- NbO4Si (space group I41/amd): r2SCAN E_f(V_O) at the surface 5.36 eV
- BiRbSr (001) surface (space group P4/nmm): r2SCAN+rVV10 surface energy σ 0.22 J m-2
- Cu2Mo3O12 (space group R-3c): r2SCAN+U total magnetic moment per atom 0.24 μB per atom
- BiK8O32Sr8V7 (space group P1): r2SCAN formation energy from the elements -2.72 eV atom⁻¹
- Ga36La37 (space group Immm): r2SCAN+rVV10, with faces that a learned potential relaxed and DFT didn't formation energy of a 5 nm nanoparticle from MLIP-relaxed slabs (no DFT relaxation) -0.451 eV atom⁻¹
- Pt4AsTe3 (space group R-3m), (0001) surface: RPBE RPBE adsorption energy of H 0.37 eV
- CrB2O6 (space group P-1): r2SCAN calculated direct gap Eg^dir 2.80 eV
- Be2GaN4V (space group I-42m): r2SCAN bulk modulus K 202 GPa
- C16Sc7W9 (space group R-3m): r2SCAN modulus of elasticity in shear 207 GPa, modulus of elasticity in tension 501 GPa
- RbHf5N6 (space group P-3m1): r2SCAN bulk modulus K 189 GPa
- Cu15Sb4BTe20 (space group I-4): r2SCAN r2SCAN Ead(H2O) -0.34 eV
- Cs3Bi2Ta3O12 (space group C2/m): r2SCAN+rVV10 bulk modulus K 50 GPa
- LaMgO4Y (space group I4mm): HSEsol total magnetic moment per atom 0.00 μB per atom
- CuIr2KS4 (space group P-3m1): r2SCAN ρ 6.63 g/cm³, energy relative to competing phases 34 meV atom⁻¹, crystal binding energy relative to isolated atoms 4.47 eV atom⁻¹
- N13O12YZr15 (40-41) surface (space group R3): r2SCAN surface energy σ 1.23 J m-2
- Cu6LaO24Ti8 (space group Pmmm): r2SCAN formation energy from the elements -2.52 eV atom⁻¹